BaAg(SO4)2 (C2/m), (100) surface by r2SCAN => energy change upon H2O adsorption on a metal or metalloid ion -0.82 eV, energy change upon NH3 adsorption on a metal or metalloid ion -0.92 eV, adsorption energy difference (H2O minus NH3) at a metal or metalloid cation site 0.09 eV
TlGa3(BO3)4 (R-3), (01-18) surface, on: cation by r2SCAN => energy change upon H2O adsorption on a metal or metalloid ion -1.18 eV, energy change upon NH3 adsorption on a metal or metalloid ion -1.48 eV, adsorption energy difference (H2O minus NH3) at a metal or metalloid cation site 0.30 eV
LiTiP2O7 (lithium titanium pyrophosphate) (P2_1), (001) face by r2SCAN+U => energy change upon H2O adsorption on a metal or metalloid ion -1.00 eV, energy change upon NH3 adsorption on a metal or metalloid ion -0.96 eV, adsorption energy difference (H2O minus NH3) at a metal or metalloid cation site -0.05 eV
Bi5Ir3Mo12O48 (P1), (001) face, on: cation by r2SCAN => energy change upon H2O adsorption on a metal or metalloid ion -1.67 eV, energy change upon NH3 adsorption on a metal or metalloid ion -2.58 eV, adsorption energy difference (H2O minus NH3) at a metal or metalloid cation site 0.91 eV